Simulation summary

Compound & Symmetry & Method & Result & lab value \\
\hline
monoclinic Mn$_{2}$Se$_{6}$Tl$_{3}$U & C2/m & r²SCAN+rVV10 & effective mass m$_{n}$* for electrons 11° away from [10−1] 0.62 mₑ; effective mass m$_{n}$* for electrons 21° away from [101] 2.2 mₑ; electron effective mass along b 2.7 mₑ & - \\
orthorhombic NbRuTa$_{4}$ & Cmmm & DFT-r2SCAN & maximum ρλ over the transport axes 19.1 ×10⁻¹⁶ Ω m² & - \\
orthorhombic Ag$_{2}$RhSc$_{3}$ & Cmmm & DFT-r2SCAN & absorptive part of the interband relative permittivity at 0.5 eV 58; absorptive part of the interband relative permittivity at 0.75 eV 23; absorptive part of the interband relative permittivity at 1 eV 14; absorptive part of the interband relative permittivity at 1.25 eV 10; absorptive part of the interband relative permittivity at 1.5 eV 8.3; absorptive part of the interband relative permittivity at 2 eV 6.7 & - \\
monoclinic Cm$_{2}$SBr$_{4}$ & C2/c & r²SCAN+rVV10 & magnitude of the Cm spin magnetic moment with spin-orbit coupling 6.56 μ_B & - \\
KCdP3O9 & P-6c2 & DFT-HSE06 & calculated smallest direct gap 6.37 eV; calculated E$_{g}$ (with SOC) 6.27 eV & - \\
rhombohedral Ag$_{3}$CuO$_{2}$ & R-3m & DFT-r2SCAN & closest Cu–O contact distance 1.80 Å; closest Ag–O contact distance 2.09 Å & - \\
orthorhombic Cl$_{4}$HK$_{5}$ & Immm & r²SCAN+rVV10 & electron effective mass for density of states calculations 0.77 mₑ; conduction band effective density of states N$_{c}$ at room temperature 1.7e+19 per cm³; energy separation between the two lowest conduction bands 0.69 eV; effective hole mass 5.2 mₑ; m*$_{DOS}$,h 5.4 mₑ; valence band effective density of states N$_{v}$ at room temperature 3.2e+20 per cm³ & - \\
Tl₂SnSeS & P2₁/m & r²SCAN+rVV10 & electron effective mass along b 0.25 mₑ; m$_{e}$* (6° from [001]) 0.29 mₑ; m$_{n}$* at 6° to the bc-plane normal 0.72 mₑ & - \\
CsKZrS3 & C2/c & r²SCAN+rVV10 & calculated energy band gap 2.39 eV & - \\
Ba2SmCu3O7 & Pmmm & DFT-r2SCAN & ratio of absorption cross-section to particle volume for a small sphere suspended in water at wavelengths of 400 to 700 nm 21 μm²/μm³; ratio of absorption cross-section to particle volume for a small sphere suspended in water at wavelengths of 700 to 1350 nm 12 μm²/μm³ & - \\
Zr4CoC2 & Cmcm & DFT-r2SCAN & orbital-resolved DOS at E$_{F}$ for Zr 4d (eV⁻¹ per Zr atom) 0.46; orbital-resolved DOS at E$_{F}$ for Co 3d (eV⁻¹ per Co atom) 0.44; orbital-resolved DOS at E$_{F}$ for C 2p (eV⁻¹ per C atom) 0.090 & - \\
orthorhombic As$_{2}$Cs$_{2}$InK & Ibam & r²SCAN+rVV10 shifted to the HSE06 gap & long-wavelength refractive index 2.61; high-frequency dielectric constant 6.82; refractive index at a wavelength of 589 nm 3.14; long-wavelength birefringence 0.134; Δn(589 nm) 0.281; direct-transition absorption onset at α = 1 × 10⁴ cm⁻¹ 1.72 eV & - \\
triclinic C$_{16}$H$_{22}$La$_{2}$O$_{14}$P$_{4}$ & P-1 & r²SCAN+rVV10 & bulk elastic modulus 34 GPa & - \\
monoclinic HfO$_{8}$P$_{2}$Sr & C2/m & DFT-HSE06 & calculated energy band gap 6.63 eV & - \\
tetragonal CaLa$_{3}$Si$_{8}$ & P-4m2 & DFT-r2SCAN & intraband plasma frequency 4.01 eV; square root of the mean-square Fermi velocity 5.84 ×10⁵ m/s; ρλ 19.7 ×10⁻¹⁶ Ω m²; ħω_p,min 3.07 eV; maximum plasma energy ħω_p 4.40 eV; ρλ along the most favorable axis 17.1 ×10⁻¹⁶ Ω m² & - \\
NaNbF6 & R-3 & r²SCAN shifted to the HSE06 gap & direct-transition absorption onset at α = 1 × 10⁴ cm⁻¹ 7.74 eV; calculated absorption edge offset above E$_{g}$ 0.05 eV; direct-transition absorption onset at α = 10 × 10⁴ cm⁻¹ 8.17 eV; direct absorption coefficient at 589 nm 0.00 per μm; ideal solar cell efficiency for a 0.5 μm thick absorber with direct absorption only 0.0 % & - \\
ScTi5Fe6 & Immm & DFT-r2SCAN & enthalpy of formation -0.16 eV atom⁻¹ & - \\
tetragonal ordered HgSn$_{0.5}$Si$_{0.5}$As$_{2}$ & I-4 & r²SCAN+rVV10 & solar absorptivity of the opaque material 57 %; visible light transmission (VLT) through a 10 nm film 32 %; spectral width of the indefinite-permittivity range 0.00 eV; average interband ε₂ between 800 and 2500 nm 5.9 & - \\
monoclinic C$_{11}$H$_{10}$N$_{2}$O$_{3}$ & P2$_{1}$/m & r²SCAN+rVV10 & closest C–H contact distance 1.08 Å; closest C–O contact distance 1.21 Å; closest C–N contact distance 1.34 Å & - \\
K3AgCo2F9 & C2/m & r²SCAN+U & conduction-band effective mass 1.20 mₑ & - \\
8H-cadmium(II) iodide & P3m1 & r²SCAN shifted to the HSE06 gap + spin-orbit coupling & long-wavelength refractive index 2.24; high-frequency dielectric constant 5.01; refractive index at a wavelength of 589 nm 2.35; long-wavelength birefringence 0.033; Δn(589 nm) 0.035; Abbe's number 14 & CdI2 (phase not stated): refractive index 2.7 (at 600 nm), electronic permittivity 4.3 (along c, infrared reflectivity), size of the birefringence 0.3 (single crystal, at 400 nm, approximate, uniaxial negative, near absorption threshold) \\
tetragonal ordered ScIn$_{0.5}$Ga$_{0.5}$ & P4/mmm & DFT-r2SCAN & closest Sc–Ga contact distance 2.93 Å; nearest-neighbour spacing d(In–In) 3.13 Å & - \\
monoclinic Br$_{4}$Cl$_{2}$K$_{2}$Zr & C2/m & r²SCAN+rVV10 & electron effective mass along b 1.1 mₑ; m$_{e}$* along c 1.7 mₑ & - \\
triclinic GaSe$_{2}$Te & P1 & r²SCAN+rVV10 & energy separation between the two highest valence bands 1.03 eV & - \\
SrPt2In5 & Immm & DFT-r2SCAN & ε$_{1}$ at 633 nm -11; imaginary dielectric function ε$_{2}$(633 nm) 23 & - \\
CaAs2 & Pnma & DFT-r2SCAN & absorptive part of the interband relative permittivity at 3 eV 16; absorptive part of the interband relative permittivity at 5 eV 11 & - \\
Hf3ZrZn2 & P4/mmm & DFT-r2SCAN & maximum ρλ over the transport axes 42.6 ×10⁻¹⁶ Ω m² & - \\
monoclinic Al$_{3}$Ca$_{2}$Ir$_{2}$ & C2/m & DFT-r2SCAN & spectral width of the indefinite-permittivity range 0.00 eV; average interband ε₂ between 800 and 2500 nm 32 & - \\
orthorhombic KPdSe$_{3}$U & Cmcm & r²SCAN+rVV10 & K 3p orbital occupancy per atom 6.0; VBM-referenced center of mass of the occupied K 3p partial DOS -14.03 eV; Pd 4d orbital occupancy per atom 9.2; VBM-referenced center of mass of the occupied Pd 4d partial DOS -2.33 eV; U 6d orbital occupancy per atom 2.7; U 5f orbital occupancy per atom 2.9 & - \\
monoclinic AuGeO$_{6}$Te & C2/c & DFT-r2SCAN & C46 -8.5 GPa & - \\
tetragonal NNbTiZr$_{2}$ & P4/mmm & DFT-r2SCAN & average Bader charge of Zr 1.08 e; average Bader charge of Ti 0.98 e; average Bader charge of Nb -1.16 e; average Bader charge of N -1.98 e & - \\
trigonal AsCaCl$_{6}$K & P312 & r²SCAN+rVV10 & closest As–Cl contact distance 2.51 Å; closest Ca–Cl contact distance 2.72 Å; closest K–Cl contact distance 3.09 Å & - \\